Simulation summary

Task: estimate the DFT (PBEsol) result for BaAuZnIn (R3m).
Answer: density of states within about 0.2 eV of the Fermi level 0.738 states/eV per atom, mean Fermi velocity 3.860 10⁵ m/s, shear modulus (Hill average) 18.75 GPa, Young's modulus (Hill average) 49.80 GPa, elastic constant C11 92.12 GPa and elastic constant C12 44.41 GPa

Q: What does vdW-DF2 give for CoNi<sub>3</sub>(110) surface (P4/mmm) (3.5 Å thin film)?
A: The calculated band gap is 0.0 eV.

Task: estimate the r2SCAN meta-GGA result for a neutral Se-on-P antisite in Y8GaP3Se4 (R-3m) (32-atom cell, from the pure elements).
Answer: formation energy -0.3 eV

Q: What does HISS+SOC give for Ti<sub>3</sub>TaNb<sub>2</sub>GeSi<sub>2</sub> (Amm2)?
A: The calculated band gap is 0.0 eV.

Q: What does DFT (PBEsol) give for a (11-20) surface slab of LaScNi<sub>2</sub>Si<sub>2</sub> (thickness ≈ 8 Å, indices referred to the ordered cell, Ce substituted for the outermost La) (remark: doubtful)?
A: The magnetic moment is 0.1 μB per atom.

Q: What does SevenNet-0 (machine-learned potential) give for N substituting for O in LaSnO (P4/nmm) (1 in 8)?
A: The substitution energy is 3.5 eV.

Task: estimate the DFT (PBEsol) result for Fe<sub>3</sub>Co<sub>4</sub>Ge<sub>2</sub>(0001) surface (P-3m1) (22.1 Å thin film).
Answer: work function 4.0 eV

Q: What does r2SCAN+rVV10 give for ZrCd(110) surface (P4/nmm) (6.5 Å thin film)?
A: The surface energy is 1.7 J/m².

Task: estimate the r2SCAN meta-GGA result for Cu<sub>4</sub>ZrSnS<sub>6</sub> (Cm).
Answer: volume 20 Å³ per atom

Task: estimate the HSE06 hybrid DFT result for an antimony substitutional on indium (SbIn) in L12 Ni<sub>3</sub>In (sublattice concentration 1/8) (remark: doubtful: it includes the strain energy of another functional's geometry).
Answer: substitution energy -0.7 eV

Task: estimate the r2SCAN+SOC result for Y<sub>2</sub>CuGa(110) surface (P4/mmm) (4.9 Å thin film).
Answer: density of states within about 0.2 eV of the Fermi level 1.155 states/eV per atom

Q: What does PBEsol+DMFT give for a nickel substitutional on aluminum (NiAl) in AlAs (sublattice concentration 1/16)?
A: The largest lasting moment of a d shell in the paramagnet is 0.429 μB and the largest instantaneous moment of a d shell is 1.040 μB.

Q: What does PET-MAD-S 1.6 (machine-learned potential) give for V4Rh (C2/m)?
A: The volume is 13 Å³ per atom.

Q: What does DFT (PBEsol) give for Y<sub>3</sub>Ge<sub>2</sub>Si<sub>2</sub> (P-1)?
A: The density of states within about 0.4 eV of the Fermi level is 0.411 states/eV per atom.

Task: estimate the DFT (PBEsol) result for LiFeO<sub>3</sub> (P1) (remark: not the ground state).
Answer: largest spin moment on one atom 2.146 μB

Task: estimate the r2SCAN meta-GGA result for Y2GaSi2 (P4/mbm).
Answer: lattice constant a 6.963 Å and lattice constant c 4.239 Å

Task: estimate the optB88-vdW result for Hf<sub>4</sub>AlC<sub>2</sub>Te(11-20) surface (P-6m2) (6.7 Å thin film).
Answer: work function 3.9 eV

Q: What does MACE-MPA-0+D3(BJ) (machine-learned potential) give for CdMg<sub>5</sub>O<sub>6</sub> (Cm)?
A: The volume is 13 Å³ per atom.

Task: estimate the MACE-MPA-0 (machine-learned potential) result for MgP<sub>2</sub> (Pna2<sub>1</sub>).
Answer: shear modulus (Hill average) 15.66 GPa, Young's modulus (Hill average) 42.94 GPa, Poisson's ratio (Hill average) 0.371, longitudinal speed of sound in a polycrystal 6.064 km/s, transverse speed of sound in a polycrystal 2.743 km/s and elastic Debye temperature 324.1 K

Q: What does r2SCAN meta-GGA give for a neutral missing vanadium atom (Va<sub>V</sub>) in VTaO<sub>4</sub> (I-4m2) (30-atom simulation cell)?
A: The mean outward shift of the defect site's first shell of neighbours is 0.162 Å and the largest shift of a host atom is 0.274 Å.

Q: What does r2SCAN meta-GGA give for Mn<sub>2</sub>CoNi (I-4m2) (remark: doubtful: it relaxed to a cell whose proportions differ from the given one's by over 8%)?
A: The lowest optical phonon at the zone centre (negative if imaginary) is 152.9 cm⁻¹.

Task: estimate the OFR2 result for a silicon substitutional on aluminum (SiAl) in TiRhCuAl (F-43m) (sublattice concentration 1/8) (remark: doubtful: it includes the strain energy of another functional's geometry).
Answer: substitution energy 0.3 eV

Task: estimate the r2SCAN meta-GGA result for CoAu2In2 (P3m1).
Answer: density of states within about 0.4 eV of the Fermi level 0.514 states/eV per atom, spin polarisation near the Fermi level -39.41 % and largest spin moment on one atom 1.734 μB

Q: What does DFT (PBEsol) give for Ce<sub>2</sub>Fe<sub>2</sub>O<sub>3</sub>S<sub>2</sub> (I4/mmm)?
A: The density of states within about 0.2 eV of the Fermi level is 1.393 states/eV per atom, the spin polarisation near the Fermi level is -58.70 % and the largest spin moment on one atom is 2.416 μB.